Simulation summary

r2SCAN+D4 run on GaIn3PSb3 (No. 6), [001], [010] shear strain component = +4.5% finished: calculated energy band gap = 0.00 eV
HSE06 run on AuMoSe4 (No. 10) finished: calculated energy band gap = 0.00 eV
PBE0 run on Ca3Mg2Cu2As4 (P-3m1), on the lattice of Sr3Mg2Cu2As4 finished: calculated energy band gap = 1.58 eV
MVS run on ZnNiCoGe (No. 119) finished: calculated energy band gap = 0.00 eV
r2SCAN run on InAl4PAs4 (R3m), +3% biaxial strain in the (0001) plane, other dimensions held finished: calculated energy band gap = 1.37 eV
HSE06+D3(BJ) run on SnZrSSe3 (No. 8) finished: calculated energy band gap = 1.00 eV
HSEsol+SOC run on RhZrHf2 (No. 123), uniaxial strain ∥ [110]: +0.8% finished: calculated energy band gap = 0.00 eV
HSE06 run on AuCuBa2O4 (No. 123), biaxially strained by -3% in the (100) plane, cell otherwise fixed finished: calculated energy band gap = 0.00 eV
HSE06 run on AgMg2GaSe4 (I-42m) finished: calculated energy band gap = 2.51 eV
rVV10 run on W4S5Se3 (P3m1) finished: calculated energy band gap = 0.53 eV
HISS run on PbAu3Sr2 (No. 166), cell parameters taken from Sr2Au3Ge finished: calculated energy band gap = 0.00 eV
r2SCAN run on ScLuSi (No. 139) finished: calculated energy band gap = 0.00 eV
PBEsol run on CdCaSrAsSb (No. 36), +2% strain along [100], no Poisson relaxation finished: calculated energy band gap = 0.57 eV
B3PW91 run on AlGa2PAs2 (No. 119) finished: calculated energy band gap = 2.46 eV
AM05 run on Hf2TiGeO8 (Cmm2) finished: calculated energy band gap = 2.14 eV
HSE12s run on PNO (No. 9), biaxially strained by -1.5% in the (001) plane finished: calculated energy band gap = 6.98 eV